hexagonal GaN, defect pair of Cd on the Ga site and In on the Ga site, charge +1, spin 1, about C1 symmetry, nucleus: Ga with 4 N at 1.93 to 1.94 Å, 3.89 Å from the atom with the most spin by r²SCAN on HSE06 geometries (remark: the isotropic part lacks core polarization; in a test radical the isotropic part was over 25% off the all-electron value) → isotropic ⁶⁹Ga hyperfine coupling a -35.5 MHz, axial ⁶⁹Ga hyperfine coupling b (A∥ = a + 2b) 0.78 MHz